PET-MAD-S 1.6 (machine-learned potential) run on GaAlAs2 (Pmn21) finished: G_Hill = 39.95 GPa, VRH-averaged elastic modulus E = 100.0 GPa, Hill-averaged Poisson ratio = 0.252, empirical-model Hv = 6.032 GPa, longitudinal wave velocity of the polycrystalline aggregate = 5.192 km s⁻¹, speed of sound (shear waves, polycrystal) = 2.989 km s⁻¹
PET-OMAD-S+D3(BJ) (machine-learned potential) run on indium telluride InTe (P6_3/mmc, no. 194) finished: G_Hill = 14.01 GPa, VRH-averaged elastic modulus E = 36.26 GPa, C11 = 51.10 GPa, C12 = 20.96 GPa, C13 = 16.47 GPa, C33 = 54.12 GPa